First-principles data

[r²SCAN] orthorhombic PrMnSi2 [Cmcm, orthorhombic]: theoretical density = 5.54 g/cm^3, decomposition energy (negative if stable) = -6 meV per atom, DOS at the Fermi level = 0.32 per eV per atom
[r²SCAN] triclinic KLiS2O7 [P-1, triclinic]: enthalpy of formation = -1.80 eV/atom
[r²SCAN] orthorhombic La3B2N4 [Immm, orthorhombic], no spin: theoretical density = 6.40 g/cm^3, atomisation energy per atom = 6.33 eV/atom, DOS at the Fermi level = 0.117 per eV per atom [experimental value: La3B2N4 (orthorhombic, Immm): density 6.42 g/cm³ (calculated from X-ray cell, X-ray diffraction)]
[r2SCAN+rVV10] tetragonal CuHg2GaSe4 [I-42m, tetragonal]: enthalpy of formation = -0.38 eV/atom
[r²SCAN] CaCu5-type lanthanum pentanickel, (20-21) face: electron work function = 3.70 eV [experimental value: LaNi5 (phase not stated): work function 3.47 eV (1200 to 1450 K, thermionic, at maximum emission current, thermionic emission)]
[r²SCAN] orthorhombic CeCu4Ga [Cmmm, orthorhombic], (010) face: surface formation energy = 1.19 J m-2
[HSE06, as a correction to r2SCAN+rVV10] monoclinic diindium pentatelluride [Cc, monoclinic], (001) face: ionisation energy calculated with HSE06 = 5.16 eV, depth of the HSE06 conduction band minimum below the vacuum level = 3.74 eV
[HSE06] monoclinic NaAlTe3 [P2_1/c, monoclinic]: calculated electronic band gap = 1.49 eV
[r²SCAN] tetragonal MgPd5Te [P4/mmm, tetragonal]: elongation of the equilibrium crystal habit = 1, equilibrium morphology flatness = 1.174, weighted surface energy γ̄ (Wulff shape) = 1.16 J m-2, E_f of a 5 nm nanoparticle = -0.307 eV/atom, particle sphericity from the Wulff construction = 0.94
[HSE06] rhombohedral BaTiO3 [R3m]: calculated minimum direct band gap = 4.36 eV, calculated Eg (with SOC) = 3.97 eV [experimental value: BaTiO3 (tetragonal, P4mm): smallest direct gap 3.13 eV (single crystal, 298 K, from k^2 extrapolation, optical absorption edge), band gap 3.3 eV]
[HSE06] monoclinic CuBeGaSe3 [Cm, monoclinic]: average volume per atom = 20.3 Å³ per atom
[r2SCAN+U] murdochite-type Ni6MnO8 [Fm-3m, cubic]: min ω_opt(Γ) = 155 cm⁻¹